First-principles data

Task: estimate the r2SCAN+rVV10 result for Rb2SnSeS2 [C2/m].
Answer: CBM effective mass 0.47 m0

Task: estimate the r2SCAN+U result for VMoO5 [P-1].
Answer: E$_{f}$ -2.13 eV atom⁻¹

Q: What does r²SCAN give for LiInSi$_{2}$O$_{6}$ pyroxene?
A: The CBM effective mass is 0.48 m0.

Q: What does r2SCAN+rVV10 give for C$_{4}$H$_{14}$Cl$_{4}$N$_{2}$Pd [No. 14]?
A: The effective hole mass along the crystallographic c axis is 1.3 m0 and the hole effective mass along the b axis is 1.4 m0.

Q: What does r²SCAN give for WFePd$_{14}$ [No. 123]?
A: The W 5d orbital occupancy per atom is 4.6, the barycentre of the filled part of the W 5d band referenced to the Fermi energy is -3.57 eV, the Fe 3d orbital occupancy per atom is 6.3, the barycentre of the filled part of the Fe 3d band referenced to the Fermi energy is -4.08 eV, the Pd 4d orbital occupancy per atom is 9.3 and the barycentre of the filled part of the Pd 4d band referenced to the Fermi energy is -2.80 eV.

Q: What does HSE give for Cu$_{2}$NiSiS$_{4}$ [No. 42]?
A: The computed minimum direct band gap is 1.44 eV.

Q: What does r²SCAN give for La2Pt3GaAl4 [P-4m2]?
A: The zz component of the La electric-field-gradient tensor in its principal axis system is 7.43 ×10²¹ V/m², the asymmetry parameter of the electric field gradient at La is 0.52, the La quadrupolar coupling constant C$_{Q}$ (absolute value) is 37.0 MHz, the frequency of the uppermost La NQR line is 7.71 MHz, the zz component of the Ga electric-field-gradient tensor in its principal axis system is -8.97 ×10²¹ V/m² and the asymmetry parameter of the electric field gradient at Ga is 0.00.

Q: What does r²SCAN give for HfTi$_{2}$Sn [No. 63]?
A: The zz component of the Hf electric-field-gradient tensor in its principal axis system is 8.16 ×10²¹ V/m², the asymmetry parameter of the electric field gradient at Hf is 0.21, the Hf quadrupolar coupling constant C$_{Q}$ (absolute value) is 665 MHz, the frequency of the uppermost Hf NQR line is 142 MHz, the zz component of the Ti electric-field-gradient tensor in its principal axis system is 4.87 ×10²¹ V/m² and the asymmetry parameter of the electric field gradient at Ti is 0.46.

Q: What does r²SCAN give for LaMg$_{7}$Cu$_{5}$ [No. 44]?
A: The spectral position of the reflectivity minimum is 410 nm and the R$_{min}$ at the reflectivity dip is 52 %.

Q: What does r²SCAN give for Sr$_{3}$Pt$_{4}$Si$_{2}$ [No. 12]?
A: The DOS(E$_{F}$) is 0.35 per eV per atom.

Task: estimate the r²SCAN result for CeSi5 [Immm] (remark: metallic, and in good metals electrons carry most of the heat).
Answer: B/G 1.42, longitudinal sound velocity v$_{L}$ 6.21 km s⁻¹, shear wave velocity 3.74 km s⁻¹, mean sound speed 4.13 km s⁻¹, characteristic Debye temperature Θ 474 K and κ$_{L}$,min 1.1 W/m·K

Task: estimate the r²SCAN result for Zr6IrSn2 [P-62m].
Answer: N(E$_{F}$) including spin-orbit coupling 0.92 per eV per atom